Simulation summary

| Compound | Symmetry | Case | Theory | Remark | Result |
|---|---|---|---|---|---|
| C2Si3 | Imm2 | - | PBE | - | mass density 2.991 g/cm^3; average distance from each atom to its closest neighbor 1.944 Å; a-axis lattice constant 2.972 Å; lattice parameter b 3.111 Å; cell parameter along the c axis 26.00 Å; mean distance between the carbon site and the 4 closest atoms 1.850 Å |
| CoPt3Cu2 | P3m1 | -1.5% biaxial strain in the (11-20) plane | revPBE | - | net magnetic moment μ 0.38 Bohr magnetons per atom |
| NiO | No. 225 | -1.6% (110) biaxial strain | MACE-MPA-0 (machine-learned potential) | not the ground state | E(ε) − E(0) 5.961 meV atom⁻¹; ⟨σ∥⟩ (tension positive) -6.186 GPa |
| Ge3S2Se2Sn | No. 6 | - | optB88-vdW | - | orientationally averaged effective hole mass (harmonic average) 0.572 m0 |
| Bi2S2Se | No. 164 | - | PBE+D3(BJ) | - | lowest zone-centre optic mode frequency (negative when imaginary) -63.16 1/cm |
| CdZnW2O8 | P2 | +3% biaxial strain in the (010) plane | PET-OMat-S (machine-learned potential) | - | cell volume per atom 12.8 Å³/atom |
| C | - | ultrathin sheet, ΔL/L0 = +2.25% along the in-plane direction orthogonal to a shortest lattice vector, other dimensions clamped | LDA | - | E(ε) − E(0) 12.76 meV atom⁻¹; 2D uniaxial stress σ (positive in tension) 7.848 N/m |
| C2TiV | No. 47 | - | PBE | - | lowest zone-centre optic mode frequency (negative when imaginary) -218.3 1/cm |